Simulation summary

r2SCAN meta-GGA run on monoclinic Cu2HgGeTe2SSe (space group Cm) finished: E_form = -0.22 eV per atom
vdW-DF2 run on monoclinic Ag2CS3 (space group P21/m) finished: E_form = -0.04 eV per atom
mBEEF run on monoclinic TaPt2S3Te3 (space group Cm) (remark: doubtful: it includes the strain energy of another functional's geometry) finished: E_form = -0.43 eV per atom
GGA-PBEsol run on SrCuZnGa2 (space group I-4m2) finished: E_form = -0.33 eV per atom
PET-MAD-S 1.6 (machine-learned potential) run on TlKF2 (space group R-3m) finished: E_form = -2.41 eV per atom
MACE-MPA-0 (machine-learned potential) run on tetragonal Ag4Pd4Ge (space group I4/mmm) finished: E_form = -0.09 eV per atom
GGA-PBEsol run on trigonal Pb2Si (space group P3m1) finished: E_form = 0.44 eV per atom
TM run on trigonal InSnCrF6 (space group P3) (remark: doubtful: it includes the strain energy of another functional's geometry) finished: E_form = -2.38 eV per atom
HSE06 hybrid DFT run on orthorhombic Sr2Ag (space group Pnnm) finished: E_form = -0.13 eV per atom
DFT-LDA run on trigonal IrTeBr (space group P3m1) (remark: doubtful: it includes the strain energy of another functional's geometry) finished: E_form = -0.28 eV per atom
TM run on tetragonal Ca2SnGeAs4 (space group I-4) (remark: doubtful: it relaxed to a cell whose proportions differ from the given one's by over 8%) finished: E_form = -0.50 eV per atom
PET-MAD-S 1.6+D3(BJ) (machine-learned potential) run on monoclinic LiYI4 (space group C2/m) finished: E_form = -1.80 eV per atom
AM05 run on triclinic Ca3Sn2GeTe6 (space group P1) (remark: doubtful: it includes the strain energy of another functional's geometry) finished: E_form = -0.90 eV per atom
rMS-RPBEl run on Sc4AgZn (space group P4/mmm) (remark: doubtful: it includes the strain energy of another functional's geometry) finished: E_form = -0.21 eV per atom
rVV10 run on ScSb3Se4Te2 (space group Pm) finished: E_form = -0.49 eV per atom
r2SCAN meta-GGA run on trigonal Sn2CdS2Se (space group P3m1) finished: E_form = -0.49 eV per atom
DFT-LDA run on tetragonal Ba4SrO5 (space group I4/m) (remark: doubtful: it includes the strain energy of another functional's geometry) finished: E_form = -2.92 eV per atom
HSE06 hybrid DFT run on orthorhombic La4NiGa3 (space group Pmm2) finished: E_form = -0.56 eV per atom
r2SCAN meta-GGA run on Ti3Ru4Al (space group Pmmm) finished: E_form = -0.86 eV per atom
r2SCAN meta-GGA run on AgCuSn (space group Amm2) finished: E_form = 0.23 eV per atom
RPA@r2SCAN run on tetragonal Li2AgPS4 (space group I-42m) finished: E_form = -0.88 eV per atom
HSE06 hybrid DFT run on trigonal LiPd2Au9 (space group P-3m1) finished: E_form = -0.19 eV per atom
r2SCAN meta-GGA run on BeMgCd2Te3Se (space group Cm) finished: E_form = -0.69 eV per atom
WC run on tetragonal Zn3Sc2Os (space group P4/mmm) (remark: doubtful: it includes the strain energy of another functional's geometry) finished: E_form = -0.31 eV per atom